| crystal | space group | case | theory | remark | result |
|---|---|---|---|---|---|
| Sc₄BSe₃ | No. 65 | - | MACE-MPA-0 (machine-learned potential) | - | compression modulus 88 GPa |
| Mg₂GeSiP₄ | No. 82 | with the lattice vectors of Mg₂SnSiP₄ | GGA-PBEsol | - | lowest zone-centre optic mode frequency (negative when imaginary) 116.8 cm⁻¹ |
| PbAtI | Cm | - | BEEF-vdW | - | conduction-band effective mass 0.32 m_0 |
| TiReS₃Se | No. 156 | - | rVV10 | - | V/N 19 Å³ per atom |
| CoPtSe₄ | No. 10 | - | sX-LDA | - | near-Fermi-level density of states (DOS, window half-width ≈ 0.2 eV) 0.270 states/eV per atom |
| Mn3CdTe4 | P-43m | - | PET-OMat-S (machine-learned potential) | not the ground state | isotropic shear modulus μ (Hill approximation) 12.31 GPa; aggregate Young's modulus Y (VRH) 33.23 GPa; highest phonon frequency at q = 0 for the cell used in the calculation 182.7 cm⁻¹; alloy formation enthalpy from the F4̄3m parent compounds CdTe and MnTe -16.59 meV/atom; Poisson's ratio (Hill) 0.350; longitudinal sound velocity vl (polycrystalline) 3.294 km s⁻¹ |
| BaZnO₂ | No. 63 | - | MACE-MPA-0 (machine-learned potential) | - | formation energy from the elements -2.1 eV/atom |
| MgTaAu₂ | No. 47 | - | GGA-PBEsol | - | Poisson's ratio (Hill) 0.333; longitudinal sound velocity vl (polycrystalline) 3.765 km s⁻¹; polycrystalline shear wave velocity 1.884 km s⁻¹; Debye temperature from elastic wave velocities 244.3 K |